Simulation summary

Ca4Ga2Al [R-3m] was studied in DFT-r2SCAN, where its ΔE_f equals -0.33 eV/atom. Al4PAs3 [P-4m2, #115] was studied in DFT-r2SCAN, where its hole conductivity effective mass (directional harmonic mean) equals 0.290 mₑ.